## Mg$_2$InAl$_3$O$_8$ (magnesium indium aluminum oxide) (space group C2/m, no. 12), neutral vacant aluminum site (4-fold site), 28-atom cell
PBEsol results
net spin moment of the cell: 3.001 μB
largest spin moment on one atom: 0.715 μB

## Ti5Te (space group Cmmm), (100) surface, 4.0 Å film
r2SCAN+SOC results
density of states within about 0.2 eV of the Fermi level: 1.325 states/eV per atom

## Ti2Cr2GaS8 (space group Imm2), neutral Ga-on-Cr antisite, 26-atom cell
r2SCAN+rVV10 results
density of states within about 0.4 eV of the Fermi level: 0.115 states/eV per atom
spin polarisation near the Fermi level: 59.12 %
net spin moment of the cell: 10.9 μB
largest spin moment on one atom: 2.799 μB

## Ta4Rh5, (100) film, about 8 Å thick ({110} on the underlying cubic axes)
HSE06 results
density of states within about 0.2 eV of the Fermi level: 0.636 states/eV per atom

## intermetallic Hf$_2$PdNi$_3$Al$_2$ (space group P3m1, no. 156)
r²SCAN results
volume: 14.9 Å³ per atom

## Sc$_2$Pd$_2$Ge (scandium palladium germanide) (space group C2/c, no. 15), (110) surface, 9.5 Å film
HSE06 results
calculated band gap: 0.00 eV

## Hf3SSe2Te3 (space group R3)
r2SCAN+D3(BJ) results
lattice constant a: 6.640 Å
lattice constant c: 19.41 Å
density: 7.448 g/cm³
mean distance to the nearest neighbour: 2.675 Å
mean spacing of the layers: 6.471 Å

## MoRu4Co (space group P-6m2), (11-20) surface, 4.0 Å film
PBEsol results
density of states within about 0.2 eV of the Fermi level: 1.192 states/eV per atom
spin polarisation near the Fermi level: -5.00 %
largest spin moment on one atom: 1.439 μB

## intermetallic MgZrAu$_6$ (space group C2/m, no. 12), hafnium replacing zirconium, 1 in 4
PBEsol results
density of states within about 0.4 eV of the Fermi level: 0.350 states/eV per atom

## ScSnTe (scandium tin telluride) (space group P4/nmm, no. 129), indium replacing scandium, 1 in 8
PET-OMat-S (machine-learned potential) results
substitution energy: 2.87 eV

## intermetallic MnAu$_2$Al (space group P6$_3$/mmc, no. 194)
HISS results
density of states within about 0.4 eV of the Fermi level: 0.191 states/eV per atom
spin polarisation near the Fermi level: 12.27 %
largest spin moment on one atom: 4.641 μB

## WGe2 (space group I4/mmm), Mg substituting for W, 1 in 9
r²SCAN results
density of states within about 0.4 eV of the Fermi level: 0.238 states/eV per atom